Simulation summary

KRuO3 in R-3 by PBE with spin-orbit coupling, self-consistent -> anisotropy constant K from self-consistent PBE calculations 6.42 MJ/m³, E_MCA per magnetic atom (self-consistent GGA-PBE) 2.872 meV
ScMnBi2 in P-3m1 by PBE with spin-orbit coupling, self-consistent -> anisotropy constant K from self-consistent PBE calculations 3.84 MJ/m³, E_MCA per magnetic atom (self-consistent GGA-PBE) 2.487 meV
Lu2MnO2I4 in P-4m2 by PBE with spin-orbit coupling, self-consistent -> anisotropy constant K from self-consistent PBE calculations -0.60 MJ/m³, E_MCA per magnetic atom (self-consistent GGA-PBE) -0.899 meV